First-principles data

At the r2SCAN+rVV10 level, HfTaTeSSe2 (C2/m) shows a calculated Eg of 0.0 eV.
At the HSE06 level, cubic cesium potassium antimonide (Fm-3m, No. 225) shows a calculated Eg of 1.5 eV. As measured, CsK2Sb (Fm-3m) has a band gap of 1.0 eV.
At the HSE06 level, a thin (010)-oriented layer of Al2Cu2Ni (about 7 Å thick ({001} on the underlying tetragonal axes)) shows a calculated Eg of 0.0 eV.
At the HSE06 level, a (010)-oriented surface of monoclinic Ga4NP2As (Cm, No. 8) (9.3 Å film) shows a calculated Eg of 1.8 eV.